DFT results

Within PBE, a neutral zinc-on-scandium antisite defect (ZnSc) in orthorhombic ScZnInO₄ (space group Imma) (calculated in a cell of 28 atoms) (remark: doubtful) is found to have a calculated largest spacing between adjacent energy levels near the Fermi level of 1.781 eV.

A gold-on-zinc substitution (AuZn) in orthorhombic ordered Cd₀.₇₅Zn₀.₂₅S₀.₅Te₀.₅ (space group Cmm2) (1 of 4 replaced) was studied in PBE, where its calculated largest spacing between adjacent energy levels near the Fermi level equals 0.415 eV and its calculated HOMO-LUMO gap equals 0.000 eV.